Q: What does PBEsol give for BeZn$_4$S$_4$Se in Imm2?
A: The lowest optical phonon frequency at Γ (imaginary shown as negative) is 60.98 cm^-1, the average electronic part of the relative permittivity is 6.205, the average lattice thermal conductivity at 300 K is 14.31 W/m-K, the average lattice thermal conductivity of the isotopically pure crystal at 300 K is 14.95 W/m-K and the static refractive index n(0) averaged over directions is 2.491.

Task: estimate the PBEsol result for MgB$_2$GeN$_4$ in I$\bar{4}$2m (under uniaxial strain of +2.4% in the [100] direction, other dimensions fixed).
Answer: lowest optical phonon frequency at Γ (imaginary shown as negative) 306.3 cm^-1, average electronic part of the relative permittivity 5.454 and static refractive index n(0) averaged over directions 2.335

Task: estimate the PET-OMAD-S (machine-learned potential) result for LuScIn$_4$S$_8$ in C2/m ((010) in-plane biaxial strain of -3%).
Answer: lowest optical phonon frequency at Γ (imaginary shown as negative) 35.87 cm^-1

Task: estimate the PBEsol result for Al$_2$S$_3$ (dialuminum trisulfide) in R$\bar{3}$.
Answer: lowest optical phonon frequency at Γ (imaginary shown as negative) 161.9 cm^-1, average lattice thermal conductivity at 300 K 7.247 W/m-K, 300 K lattice thermal conductivity (LTC) transverse to the c axis 7.978 W/m-K, c-axis phonon thermal conductivity κ$_{ph}$ at T = 300 K 5.784 W/m-K and average lattice thermal conductivity of the isotopically pure crystal at 300 K 7.267 W/m-K